Computed values

LDA gives B3 AlP (-0.8% (111) biaxial strain) a strain energy Es of 1.579 meV atom⁻¹ and an average in-plane normal stress (+ tensile, − compressive) of -1.580 GPa.